DFT results

## amorphous SiO2 with 4.1 OH/nm², reaction O-H* + SiH2I2 → O-SiHI2* + H2 at a full inhibitor layer of (dimethylamino)trimethylsilane (bound by SiMe3(NMe2) + H* → SiC3H9* + C2H7N; 2.8 per nm²), 1.45 nm² slab cell, gas phase at 10 Pa
transition-state theory on optB88-vdW//r2SCAN+rVV10 results
remark: not checked against measurements; one patch of a glass that a learned potential made; the slab has a lower form; with estimated vibrations
log10(net TOF / s⁻¹) at 250 °C, without competing reactions: -18.1
log10(net TOF / s⁻¹) at 400 °C, without competing reactions: -14.3
log10(net TOF / s⁻¹) at 550 °C, without competing reactions: -11.9

## bare TiN(100) surface, reaction Mo(CO)6 → Mo(CO)5* + CO* at a full inhibitor layer of butyltrihydroxysilane (bound by Si(nBu)(OH)3 → SiC4H11O3* + ½ H2; 5.6 per nm²), 1.78 nm² slab cell, gas phase at 10 Pa
transition-state theory on r2SCAN+rVV10 results
remark: not checked against measurements; a structure isn't fully relaxed; a surface atom is drawn up, over an unknown barrier; from a constrained structure, not a true saddle; its electronic state is in doubt; the final products' energy is unknown; with estimated vibrations
log10(net TOF / s⁻¹) at 150 °C, without competing reactions: -113.5
log10(net TOF / s⁻¹) at 250 °C, without competing reactions: -92.2
log10(net TOF / s⁻¹) at 350 °C, without competing reactions: -77.7

## pristine Cu(111), reaction [C8H17O3P]H* + Ru(EtCp)2 → [C8H17O3P]Ru(EtCp)* + EtCpH (Ru(EtCp)2 = bis(ethylcyclopentadienyl)ruthenium) at a full inhibitor layer of octylphosphonic acid (bound by OctPO3H2 → PC8H18O3* + ½ H2; 5.4 per nm²), 1.48 nm² slab cell, gas phase at 10 Pa
transition-state theory on rev-vdW-DF2//r2SCAN+rVV10 results
remark: not checked against measurements; from a constrained structure, not a true saddle; the final products' energy is unknown; with estimated vibrations
log10(net TOF / s⁻¹) at 150 °C, without competing reactions: -131.6
log10(net TOF / s⁻¹) at 250 °C, without competing reactions: -106.6
log10(net TOF / s⁻¹) at 350 °C, without competing reactions: -89.5

## pristine Ru(0001), reaction HfCl4 → HfCl3* + Cl* at a full inhibitor layer of pivalic acid (bound by tBuCOOH → C5H9O2* + ½ H2; 3.8 per nm²), less one molecule per cell,, 1.57 nm² slab cell, gas phase at 10 Pa
transition-state theory on optB88-vdW//r2SCAN+rVV10 results
remark: not checked against measurements; from a constrained structure, not a true saddle; the inhibitors move aside, over an unknown barrier; the rate leaves out the wait in a deeper state, so may be far too fast; the top may be a constrained point on the way into the layer; with estimated vibrations
log10(net TOF / s⁻¹) at 350 °C, without competing reactions: -1.3

## amorphous HfO2 with 6.7 OH/nm², reaction O-H* + Hf(NMe2)4 → O-Hf(NMe2)3* + HNMe2 (Hf(NMe2)4 = tetrakis(dimethylamido)hafnium) at a full inhibitor layer of benzoic acid (bound by PhCOOH + OH* → C7H5O2* + H2O; 5.0 per nm²), less one molecule per cell,, 1.19 nm² slab cell, gas phase at 10 Pa
transition-state theory on r2SCAN+rVV10 results
remark: not checked against measurements; a higher saddle may lie on the way; a surface atom is drawn up, over an unknown barrier; an unconfirmed saddle; includes a rearrangement of the surface; one patch of a glass that a learned potential made; other bonds change too; the inhibitors move aside, over an unknown barrier; with estimated vibrations
log10(net TOF / s⁻¹) at 150 °C, without competing reactions: -28.3
log10(net TOF / s⁻¹) at 250 °C, without competing reactions: -23.9
log10(net TOF / s⁻¹) at 350 °C, without competing reactions: -20.9

## amorphous Si3N4 with 4.3 NH2 and 4.3 NH per nm², carrying the product of N-H* + MoCp2H2 → N-MoH2(C5H5)* + CpH, reaction MoH2(C5H5)* + H2 → MoH3(C5H5)* + H* (with that H on an atom that held the fragment), 1.16 nm² cell, gas at 10 Pa
transition-state theory on rev-vdW-DF2//r2SCAN+rVV10 results
remark: not checked against measurements; includes a rearrangement of the surface; its edge-sharing tetrahedra may be unusually reactive; one patch of a glass that a learned potential made; the product can fall back, so it assumes a further step that takes 1 s; the slab has a lower form
log10(net TOF / s⁻¹) at 150 °C, without competing reactions: -12.2
log10(net TOF / s⁻¹) at 250 °C, without competing reactions: -11.9
log10(net TOF / s⁻¹) at 350 °C, without competing reactions: -11.7
log10(net TOF / s⁻¹) at 450 °C, without competing reactions: -11.6

## amorphous Al2O3 with 7.2 OH/nm², reaction O-H* + MoO2(acac)2 → O-MoO2(acac)* + Hacac (MoO2(acac)2 = bis(acetylacetonato)dioxomolybdenum) at a full inhibitor layer of aniline (bound by aniline + OH* → C6H6N* + H2O; 4.5 per nm²), 1.11 nm² slab cell, gas phase at 10 Pa
transition-state theory on r2SCAN+rVV10 results
remark: not checked against measurements; a surface atom is drawn up, over an unknown barrier; crowded by its periodic images; from a constrained structure, not a true saddle; one patch of a glass that a learned potential made; the final products' energy is unknown; the slab has a lower form; with estimated vibrations
log10(net TOF / s⁻¹) at 150 °C, without competing reactions: -56.0
log10(net TOF / s⁻¹) at 250 °C, without competing reactions: -46.2
log10(net TOF / s⁻¹) at 350 °C, without competing reactions: -39.5

## 4H-SiC(0001), with one H on each top Si atom, reaction Si-H* + Hf(OtBu)4 → Si-OtBu* + HfH(OtBu)3 (Hf(OtBu)4 = tetrakis(tert-butoxo)hafnium), 1.56 nm² cell, gas at 10 Pa
transition-state theory on ωB97M-V//r2SCAN+rVV10 results
remark: r2SCAN+rVV10 missed its lab check on sticking probabilities; a lower path may exist; on the hexagonally stacked one of this polytype's two terraces; with estimated vibrations
log10(net TOF / s⁻¹) at 150 °C, without competing reactions: -30.7
log10(net TOF / s⁻¹) at 250 °C, without competing reactions: -26.0
log10(net TOF / s⁻¹) at 350 °C, without competing reactions: -22.9
log10(net TOF / s⁻¹) at 450 °C, without competing reactions: -20.5

## H-passivated Si(100)-2×1 with each dimer atom bonded to one H, reaction Si-H* + Ru(acac)2(CO)2 → Si-Ru(acac)(CO)2* + Hacac (Ru(acac)2(CO)2 = bis(acetylacetonato)dicarbonylruthenium), 2.36 nm² slab cell, gas phase at 10 Pa
transition-state theory on r2SCAN+rVV10 results
remark: this method missed its lab check on sticking probabilities; the saddle may be that of another motion
log10(net TOF / s⁻¹) at 150 °C, without competing reactions: -13.8
log10(net TOF / s⁻¹) at 250 °C, without competing reactions: -11.6
log10(net TOF / s⁻¹) at 350 °C, without competing reactions: -10.0
log10(net TOF / s⁻¹) at 450 °C, without competing reactions: -8.9

## bare W(110), reaction HfCp(NMe2)3 → Hf(C5H5)(NMe2)2* + NMe2* (HfCp(NMe2)3 = (cyclopentadienyl)tris(dimethylamido)hafnium) at a full inhibitor layer of butyltrihydroxysilane (bound by Si(nBu)(OH)3 → SiC4H11O3* + ½ H2; 5.4 per nm²), less one molecule per cell,, 1.48 nm² cell, gas at 10 Pa
transition-state theory on rev-vdW-DF2//r2SCAN+rVV10 results
remark: not checked against measurements; from a constrained structure, not a true saddle; the final products' energy is unknown; the reference layer relaxed to a lower form; with estimated vibrations
log10(net TOF / s⁻¹) at 150 °C, without competing reactions: -107.0
log10(net TOF / s⁻¹) at 250 °C, without competing reactions: -87.9
log10(net TOF / s⁻¹) at 350 °C, without competing reactions: -74.9

## OH-covered Cu2O(100) (5.6 bridging OH per nm²), a model for native Cu oxide, reaction O-H* + HfCl4 → O-HfCl3* + HCl at a full inhibitor layer of acetylacetone (enol) (bound by Hacac + OH* → C5H7O2* + H2O; 2.8 per nm²), less one molecule per cell,, 1.43 nm² slab cell, gas phase at 10 Pa
transition-state theory on optB88-vdW//r2SCAN+rVV10 results
remark: not checked against measurements; the inhibitors move aside, over an unknown barrier; with estimated vibrations
log10(net TOF / s⁻¹) at 150 °C, without competing reactions: -0.1
log10(net TOF / s⁻¹) at 250 °C, without competing reactions: 2.4
log10(net TOF / s⁻¹) at 350 °C, without competing reactions: 3.8

## H-passivated Ge(100)-2×1 with each dimer atom bonded to one H, reaction Ge-H* + Hf(NMe2)4 → Ge-NMe2* + HfH(NMe2)3 (Hf(NMe2)4 = tetrakis(dimethylamido)hafnium), 1.28 nm² slab cell, gas phase at 10 Pa
transition-state theory on rev-vdW-DF2//r2SCAN+rVV10 results
remark: this method missed its lab check on sticking probabilities; a lower path may exist; with estimated vibrations
log10(net TOF / s⁻¹) at 150 °C, without competing reactions: -8.4
log10(net TOF / s⁻¹) at 250 °C, without competing reactions: -7.3
log10(net TOF / s⁻¹) at 350 °C, without competing reactions: -6.5
log10(net TOF / s⁻¹) at 450 °C, without competing reactions: -5.9

## amorphous MoO3 with 4.1 OH per nm² (a model of molybdenum's native oxide), carrying the product of O-H* + Ru(EtCp)(NC4H4) → O-Ru(EtCp)* + pyrrole, reaction Ru(EtCp)* + H2 → RuH* + EtCpH, 1.46 nm² slab cell, gas phase at 10 Pa
transition-state theory on optB88-vdW//r2SCAN+rVV10 results
remark: not checked against measurements; from a constrained structure, not a true saddle; its electronic state is in doubt; one patch of a glass that a learned potential made; the precursor's own reaction is doubtful; with estimated vibrations
log10(net TOF / s⁻¹) at 150 °C, without competing reactions: -21.9
log10(net TOF / s⁻¹) at 250 °C, without competing reactions: -16.1
log10(net TOF / s⁻¹) at 350 °C, without competing reactions: -12.3
log10(net TOF / s⁻¹) at 450 °C, without competing reactions: -9.5

## Si0.5Ge0.5(100)-(2×1), with one H on each dimer atom, reaction Si3H8 → SiH(SiH3)2* + H* (opening one of the surface's Si-Ge bonds), 1.22 nm² cell, gas at 10 Pa
transition-state theory on r2SCAN+rVV10 results
remark: this method missed its lab check on sticking probabilities; one random arrangement of the alloy; with estimated vibrations
log10(net TOF / s⁻¹) at 150 °C, without competing reactions: -19.5
log10(net TOF / s⁻¹) at 250 °C, without competing reactions: -15.7
log10(net TOF / s⁻¹) at 350 °C, without competing reactions: -13.1
log10(net TOF / s⁻¹) at 450 °C, without competing reactions: -11.2

## pristine Mo(110), reaction C8H17S* → C8H16 + SH* at a full inhibitor layer of 1-octanethiol (bound by OctSH → C8H17S* + ½ H2; 5.9 per nm²), simulation cell cross-section 1.54 nm²
transition-state theory on r2SCAN+rVV10 results
remark: this method missed its lab check on layers' densities and losses; a higher saddle may lie on the way; with estimated vibrations
log10(net TOF / s⁻¹) at 150 °C, without competing reactions: -10.1
log10(net TOF / s⁻¹) at 250 °C, without competing reactions: -5.6
log10(net TOF / s⁻¹) at 350 °C, without competing reactions: -2.5
log10(net TOF / s⁻¹) at 450 °C, without competing reactions: -0.3

## hydroxylated monoclinic ZrO2(-111) facet bearing 4.5 bridging OH groups per square nanometer, reaction O-H* + Ru(cymene)(chd) → O-Ru(chd)(cymene·H)* (Ru(cymene)(chd) = (1,3-cyclohexadiene)(p-cymene)ruthenium), 1.33 nm² slab cell, gas phase at 10 Pa
transition-state theory on rev-vdW-DF2//r2SCAN+rVV10 results
remark: this method missed its lab check on sticking probabilities; a lower path may exist; the product can fall back, so it assumes a further step that takes 1 s; with estimated vibrations
log10(net TOF / s⁻¹) at 150 °C, without competing reactions: -20.6
log10(net TOF / s⁻¹) at 250 °C, without competing reactions: -19.6
log10(net TOF / s⁻¹) at 350 °C, without competing reactions: -18.9
log10(net TOF / s⁻¹) at 450 °C, without competing reactions: -18.4